We ran SevenNet-0 (machine-learned potential) on a neutral Al vacancy (VAl) (next to 2 Al and 10 Ni) in Ni7Al3 [C2/m, monoclinic] (nickel-rich, 30 atoms/cell) and found that its defect formation enthalpy ΔHf is 1.2 eV.
We ran r²SCAN+SOC on a neutral native Hg interstitial (Hg_i) in RbLiHgF6 [P312, trigonal] (27-atom supercell) and found that its electronic DOS in a window of about ±0.4 eV centered on the Fermi energy is 0.429 states/eV per atom.
When a neutral Si vacancy in Nb5Fe4Si4 [I4/m] (26-atom cell) is calculated with r2SCAN meta-GGA, the electronic DOS in a window of about ±0.4 eV centered on the Fermi energy is 0.577 states/eV per atom, the spin polarization around the Fermi energy is -2.55 %, the total magnetic moment per cell is 18.5 μ_B and the largest atomic spin magnetic moment is 2.642 μ_B.
We ran DFT (PBEsol) on a Pt atom occupying a Co lattice site (PtCo) (site 2 of 2) in Co2NiCuAl4 [Pmm2, orthorhombic] (1 out of 8) and found that its electronic DOS in a window of about ±0.4 eV centered on the Fermi energy is 0.415 states/eV per atom.
When a (100)-oriented slab of Ir2CoNi (slab thickness of about 7 Å) is calculated with DFT (PBEsol), the magnetic moment is 0.5 μB per atom.
When a (11-20) slab of ordered AlP0.5As0.5 [R-3m, rhombohedral] (7.2 Å thick film) is calculated with r²SCAN+D4 (remark: doubtful: the gap is so narrow that the bands may be crossed or inverted), the calculated bandgap energy is 0.1 eV.
We ran r2SCAN meta-GGA on a (0001) slab of Fe3Ni [R-3m, rhombohedral] (6.5 Å thick film) and found that its surface energy per unit area is 2.7 J/m^2.
We ran HISS on a sheet of Hf3VS2Se6 [Cm] (2 layers) (remark: doubtful: this k-mesh is coarse for a metal) and found that its work function is 6.3 eV.
We ran r2SCAN meta-GGA on a Sn atom occupying a Fe lattice site (SnFe) in B2 iron monoaluminide (1 out of 16) (remark: doubtful) and found that its unit cell dimension a is 2.945 angstrom, its mean dopant-site bond length (CN = 8) is 2.732 angstrom and its relative change in mean atomic volume is 10.31 %.
When Zn2SiGeP3Sb [P1, triclinic] is calculated with AM05 (remark: doubtful: it includes the strain energy of another functional's geometry), the ΔHf is -0.1 eV/atom.
When a Cu atom occupying a Pt lattice site (CuPt) in L12 CrPt3 [Pm-3m, cubic] (1 out of 24) is calculated with DFT (PBEsol), the substitution energy is 0.2 eV.
When Be4Sn4P6BiSb [P1, triclinic] is calculated with HSE06 hybrid DFT, the calculated density is 4.906 g cm⁻³, the average nearest-neighbour interatomic distance is 2.309 angstrom, the unit cell dimension a is 6.815 angstrom, the b-axis length is 6.860 angstrom, the unit-cell edge length c is 7.893 angstrom and the average bond length from Sb to its 2 closest atoms is 2.435 angstrom.
We ran HSE06 hybrid DFT on a (010) slab of TlHClBr [Cm, monoclinic] (15.0 Å thick film) and found that its IP is 6.6 eV.
We ran HSE06 hybrid DFT on a (10-10) slab of Ni3Au2CuSn6 [P-31m, trigonal] (12.2 Å thick film) and found that its calculated bandgap energy is 0.0 eV.
We ran DFT (PBEsol) on SnGe3S2Se2 [R3m] and found that its VRH shear modulus G is 30.83 GPa, its polycrystalline Young's modulus (Hill) is 76.47 GPa, its C11 is 111.4 GPa, its C12 is 25.15 GPa, its C13 is 32.67 GPa and its C33 is 56.65 GPa.
We ran HSE06 hybrid DFT on a (110) slab of MgFe4Rh5 [P4/mmm, tetragonal] (4.2 Å thick film) and found that its electronic DOS in a window of about ±0.2 eV centered on the Fermi energy is 0.356 states/eV per atom, its spin polarization around the Fermi energy is -37.63 % and its largest atomic spin magnetic moment is 3.654 μ_B.
When the (101) surface of NbPd [P4/mmm] (13.8 Å film) is calculated with r2SCAN meta-GGA, the work function is 4.6 eV.
We ran HISS on La2Au4CuGa3 [P-4m2, tetragonal] and found that its incompressibility is 101 GPa.
We ran BLYP on a Cr atom occupying a Ta lattice site (CrTa) in C15 TaCo2 (1 out of 8) (remark: doubtful: it includes the strain energy of another functional's geometry) and found that its substitution energy is 0.8 eV.
When a neutral In vacancy (site 2 of 3) in In5Sn3 [P4/mmm] (32-atom cell) is calculated with r2SCAN meta-GGA (remark: doubtful), the electronic DOS in a window of about ±0.4 eV centered on the Fermi energy is 0.451 states/eV per atom.
When Fe2BiSbO8 [Immm, orthorhombic] is calculated with PBEsol+U (remark: not the ground state; doubtful: it includes the strain energy of another functional's geometry), the energy of mixing ΔE_mix (reference states: FeBiO4 and FeSbO4, both in space group Cmmm) is 5.836 meV atom⁻¹.
We ran HSE06 hybrid DFT on a Cr atom occupying a Mn lattice site (CrMn) in BaMnNiP2 [I-4m2, tetragonal] (1 out of 5) and found that its substitution energy is -0.7 eV.
We ran r2SCAN meta-GGA on a Cu atom occupying a Cd lattice site (CuCd) in Ca2CdAsSb [Cmc2_1, orthorhombic] (1 out of 6) (remark: doubtful) and found that its substitution energy is 0.9 eV.
We ran DFT-LDA on a (110) slab of GaAl2P3 [C222_1, orthorhombic] (10.4 Å thick film) (remark: doubtful: it includes the strain energy of another functional's geometry) and found that its surface energy per unit area is 1.6 J/m^2.